First-principles data

r2SCAN+rVV10 predicts that the band of the twist of BH2 bonded to Ge and Si (mixed with the Ge-B stretch of BH2 bonded to Ge and Si; the higher in wavenumber of 2 such; one mode per cell) at the reacting site after the step BH3(g) + H* → BH2* + H2(g) (at a surface Ge atom next to Si) on Si(001)-(2×1):H surface (2.4 nm² cell) (remark: not checked against measurements; this method's intensities are noisy on Si and Ge, and weak ones by twofold or more; the product may have lower forms) has an IR intensity per cell from the dynamic dipole normal to the surface of 0.4 km/mol.